Calculated properties

Q: What does r²SCAN+rVV10 give for an MFM capacitor at 0 V (ferroelectric: Pca21 ZrO₂ (111), both electrodes: V-terminated VN (111)) (6 cation planes thick, rock-salt VN strained to fit the film, abrupt single-domain model, polarization counted from cubic fluorite) (remark: not checked against measurements; the electrode is strained by up to 6.5%; an electrode reconstructed; the film became distorted at an interface)?
A: The out-of-plane electric field in the film (negative when opposite to the polarization) is 2.1 MV/cm.

Task: estimate the LDA on r²SCAN+rVV10 geometries result for the Ag(111)/w-AlN(0001)/Ag(111) capacitor in short circuit (8 cation planes thick, fcc Ag strained to fit the film, abrupt single-domain model) (remark: not checked against measurements; the electrode is strained by up to 5.3%; an electrode reconstructed).
Answer: out-of-plane electric field in the film (negative when opposite to the polarization) -6.8 MV/cm

Task: estimate the r²SCAN+rVV10 result for the Mo(110)/w-Al₀.₆₇Sc₀.₃₃N(0001)/Mo(110) capacitor in short circuit (8 cation planes thick, ordered alloy with zigzag chains of the rarer cation, bcc Mo strained to fit the film, abrupt single-domain model) (remark: not checked against measurements).
Answer: out-of-plane electric field in the film (negative when opposite to the polarization) 2.1 MV/cm

Task: estimate the RPBE on r²SCAN+rVV10 geometries result for a short-circuited SrMoO₃/BaTiO₃/SrMoO₃ (001) capacitor with a tetragonal P4mm film and SrO-terminated electrodes (17 cation planes thick, ending in TiO2, cubic perovskite SrMoO3 strained to fit the film, abrupt single-domain model) (remark: not checked against measurements; carriers spilled into the film in r2SCAN+rVV10, so barriers and fields reflect a pinned band edge, not the interface).
Answer: out-of-plane electric field in the film (negative when opposite to the polarization) -1.4 MV/cm

Q: What does LDA on r²SCAN+rVV10 geometries give for the short-circuited Ru(0001)/Pca2_1-Hf₀.₅Zr₀.₅O₂(111)/Ru(0001) heterostructure (6 cation planes thick, ordered alloy, hcp Ru strained to fit the film, abrupt single-domain model, polarization counted from cubic fluorite, with 1 O added for each outermost cation at its top interface, polarized toward the top interface) (remark: not checked against measurements)?
A: The out-of-plane electric field in the film (negative when opposite to the polarization) is 4.5 MV/cm.

Task: estimate the PBEsol on r²SCAN+rVV10 geometries result for a ferroelectric o-phase (Pca21) ZrO₂ (001) layer between two grounded N-terminated WN (0001) contacts (8 cation planes thick, NiAs-type WN strained to fit the film, abrupt single-domain model, polarization counted from cubic fluorite) (remark: not checked against measurements; the electrode is strained by up to 6.8%; an electrode reconstructed).
Answer: out-of-plane electric field in the film (negative when opposite to the polarization) 8.7 MV/cm

Task: estimate the PBEsol on r²SCAN+rVV10 geometries result for the short-circuited W(110)/Pca2_1-Hf₀.₅Zr₀.₅O₂(001)/W(110) heterostructure (8 cation planes thick, ordered alloy, bcc W strained to fit the film, abrupt single-domain model, polarization counted from cubic fluorite, with 1/2 F added for each outermost cation at its top interface, polarized toward the top interface) (remark: not checked against measurements).
Answer: out-of-plane electric field in the film (negative when opposite to the polarization) 1.3 MV/cm

Task: estimate the LDA on r²SCAN+rVV10 geometries result for a short-circuited SrRuO₃/PbTiO₃/SrRuO₃ (001) capacitor with a tetragonal P4mm film and RuO₂-terminated electrodes (17 cation planes thick, ending in PbO, at -1% biaxial strain, cubic perovskite SrRuO3 strained to fit the film, abrupt single-domain model) (remark: not checked against measurements; sensitive to spin; carriers spilled into the film in r2SCAN+rVV10, so barriers and fields reflect a pinned band edge, not the interface).
Answer: out-of-plane electric field in the film (negative when opposite to the polarization) -3.9 MV/cm

Q: What does r²SCAN+rVV10 give for a shorted capacitor of tetragonal (P4mm) PbTiO3 (001) between TiN(001) electrodes (17 cation planes thick, ending in PbO, rock-salt TiN strained to fit the film, abrupt single-domain model) (remark: not checked against measurements; the electrode is strained by up to 8.1%; carriers spilled into the film in r2SCAN+rVV10, so barriers and fields reflect a pinned band edge, not the interface)?
A: The out-of-plane electric field in the film (negative when opposite to the polarization) is 0.2 MV/cm.

Q: What does LDA on r²SCAN+rVV10 geometries give for a TiN(001)/P4mm-BaTiO₃(001)/TiN(001) capacitor under short-circuit boundary conditions (17 cation planes thick, ending in BaO, rock-salt TiN strained to fit the film, abrupt single-domain model) (remark: not checked against measurements; the electrode is strained by up to 6.1%; carriers spilled into the film in r2SCAN+rVV10, so barriers and fields reflect a pinned band edge, not the interface)?
A: The out-of-plane electric field in the film (negative when opposite to the polarization) is 1.5 MV/cm.

Q: What does PBEsol on r²SCAN+rVV10 geometries give for the Al(111)/w-Al₀.₆₇Sc₀.₃₃N(0001)/Al(111) capacitor in short circuit (10 cation planes thick, ordered alloy with zigzag chains of the rarer cation, fcc Al strained to fit the film, abrupt single-domain model) (remark: not checked against measurements; an electrode reconstructed)?
A: The out-of-plane electric field in the film (negative when opposite to the polarization) is 0.6 MV/cm.

Task: estimate the RPBE on r²SCAN+rVV10 geometries result for a (001)-oriented ferroelectric BaTiO₃ film (P4mm) sandwiched between short-circuited iridium-terminated IrAl(001) electrodes (17 cation planes thick, ending in BaO, CsCl-type IrAl strained to fit the film, abrupt single-domain model) (remark: not checked against measurements; the electrode is strained by up to 6.2%; carriers spilled into the film in r2SCAN+rVV10, so barriers and fields reflect a pinned band edge, not the interface).
Answer: out-of-plane electric field in the film (negative when opposite to the polarization) 2.7 MV/cm